Computed values

1. Ba₅ScSe₆ (C2/m): r2SCAN+rVV10 density of states at the Fermi level 0.27 per eV per atom